First-principles data

With HSE03, we obtain for Y2Au2Sn (space group P42/mnm) a density of states within about 0.4 eV of the Fermi level of 0.386 states/eV per atom.
With HSE, we obtain for antimony-site silicon (Si(Sb)) (3-fold site) in kagome potassium vanadium antimonide (1 in 15) a density of states within about 0.4 eV of the Fermi level of 0.405 states/eV per atom.
With optB88-vdW, we obtain for copper-site palladium (Pd(Cu)) in NbCuAl2 (space group No. 123) (1 in 8) a density of states within about 0.4 eV of the Fermi level of 0.315 states/eV per atom.
With r²SCAN, we obtain for a neutral Pd vacancy (site 1 of 3) in Pd5CuSn2 (space group Pbam) (32-atom cell) a density of states within about 0.4 eV of the Fermi level of 0.360 states/eV per atom.
With r²SCAN, we obtain for the neutral hydrogen interstitial (H(i)) in Pt3Ag5 (space group No. 166) (32-atom cell) a density of states within about 0.4 eV of the Fermi level of 0.357 states/eV per atom.
Calculations on zinc-site gallium (Ga(Zn)) (12-fold site) in Zr3Zn3N (space group No. 227) (1 in 12) with r²SCAN+rVV10 yield a density of states within about 0.4 eV of the Fermi level of 0.590 states/eV per atom.
Calculations on a neutral molybdenum-site vacancy (V(Mo)) in Ti2MoAl5 (space group No. 123) (32-atom cell) with HISS yield a density of states within about 0.4 eV of the Fermi level of 0.305 states/eV per atom.
With HSE, we obtain for a neutral strontium-site vacancy (V(Sr)) (site 2 of 2) in Sr3Ta2TiO9 (space group No. 164) (30-atom cell) a density of states within about 0.4 eV of the Fermi level of 0.188 states/eV per atom.
Calculations on Sc6Sn2Si (space group P31m) with GGA-PBEsol yield a density of states within about 0.4 eV of the Fermi level of 1.321 states/eV per atom.
Calculations on InPbTe (space group No. 12) with DFT-LDA yield a density of states within about 0.4 eV of the Fermi level of 0.234 states/eV per atom.
With r²SCAN+SOC, we obtain for a neutral tellurium self-interstitial (Te(i)) in NaZr2AsTe2 (space group No. 166) (24-atom cell) a density of states within about 0.4 eV of the Fermi level of 0.274 states/eV per atom.
With SG4, we obtain for neutral antisite germanium on the rhodium sublattice (Ge(Rh)) in SrPdRhGe2 (space group No. 129) (30-atom cell) a density of states within about 0.4 eV of the Fermi level of 0.462 states/eV per atom.
With r²SCAN, we obtain for a neutral platinum-site vacancy (V(Pt)) (next to 3 Ge, 4 Pt and 2 Si) in Pt6Ge3Si (space group No. 12) (30-atom cell) a density of states within about 0.4 eV of the Fermi level of 0.335 states/eV per atom.
With GGA-PBEsol, we obtain for Sr2Pd3AlSi4 (space group No. 21) a density of states within about 0.4 eV of the Fermi level of 0.370 states/eV per atom.
Calculations on platinum-site gallium (Ga(Pt)) in Ru3Pt2 (space group No. 139) (1 in 10) with DFT-LDA yield a density of states within about 0.4 eV of the Fermi level of 1.067 states/eV per atom.
Calculations on magnesium-site tin (Sn(Mg)) in BaMg2Ag4 (space group No. 139) (1 in 8) with r²SCAN+SOC yield a density of states within about 0.4 eV of the Fermi level of 0.366 states/eV per atom.
Calculations on MgLaNi2Si2 (space group C2/m) with r²SCAN+rVV10 yield a density of states within about 0.4 eV of the Fermi level of 0.571 states/eV per atom.
Calculations on Zr3SSe3Te2 (space group No. 156) with MS-PBEl yield a density of states within about 0.4 eV of the Fermi level of 0.224 states/eV per atom.
With HSE, we obtain for tin-site arsenic (As(Sn)) in Ba5Ga5Sn (space group No. 187) (1 in 4) a density of states within about 0.4 eV of the Fermi level of 0.241 states/eV per atom.
With r²SCAN, we obtain for a neutral lanthanum-site vacancy (V(La)) (next to 2 Ir) in La5IrGa2 (space group No. 55) (32-atom cell) a density of states within about 0.4 eV of the Fermi level of 0.945 states/eV per atom.
Calculations on a neutral selenium-site vacancy (V(Se)) (site 3 of 4) in Hf3Se4Te2 (space group No. 156) (36-atom cell) with r²SCAN+D3(BJ) yield a density of states within about 0.4 eV of the Fermi level of 0.269 states/eV per atom.
Calculations on Ta4W5Mo (space group No. 123) with r²SCAN+SOC yield a density of states within about 0.4 eV of the Fermi level of 0.587 states/eV per atom.
Calculations on Cu2Fe2Co2SnGe3 (space group No. 25) with r²SCAN yield a density of states within about 0.4 eV of the Fermi level of 0.569 states/eV per atom, a spin polarisation near the Fermi level of -24.85 % and a largest spin moment on one atom of 2.467 μB.
With vdW-DF2, we obtain for Zn substituting for Au in ScCo4Au (space group F-43m) (1 in 4) a density of states within about 0.4 eV of the Fermi level of 1.280 states/eV per atom, a spin polarisation near the Fermi level of -70.71 %, a net spin moment of the cell of 21.14 μB and a largest spin moment on one atom of 1.463 μB.
Calculations on a neutral indium-site vacancy (V(In)) (site 1 of 2) in Y12In3Al (space group No. 123) (32-atom cell) with HSE yield a density of states within about 0.4 eV of the Fermi level of 1.167 states/eV per atom.
With r²SCAN, we obtain for a neutral Sn-on-Zn antisite (site 2 of 2) in Ag6Zn6Sn (space group C2/m) (26-atom cell) a density of states within about 0.4 eV of the Fermi level of 0.234 states/eV per atom.
With GGA-PBEsol, we obtain for Hg substituting for Ga in Fe2CoGaC (space group P2/m) (1 in 6) a density of states within about 0.4 eV of the Fermi level of 0.951 states/eV per atom, a spin polarisation near the Fermi level of -34.87 %, a net spin moment of the cell of 13.48 μB and a largest spin moment on one atom of 1.170 μB.
Calculations on YRh2PtB (space group No. 10) with r²SCAN+SOC yield a density of states within about 0.4 eV of the Fermi level of 0.130 states/eV per atom.
Calculations on hafnium-site zinc (Zn(Hf)) in rocksalt hafnium carbide (space group No. 225) (1 in 16) with r²SCAN yield a density of states within about 0.4 eV of the Fermi level of 0.214 states/eV per atom.
Calculations on Ag3Al (space group No. 15) with r²SCAN+D4 yield a density of states within about 0.4 eV of the Fermi level of 0.273 states/eV per atom.
Calculations on Zr6CuGa2 (space group No. 157) with r²SCAN yield a density of states within about 0.4 eV of the Fermi level of 1.057 states/eV per atom.
Calculations on a neutral platinum-site vacancy (V(Pt)) (site 2 of 3) in Ba2Pt5Ga4 (space group No. 69) (33-atom cell) with r²SCAN+SOC yield a density of states within about 0.4 eV of the Fermi level of 0.396 states/eV per atom.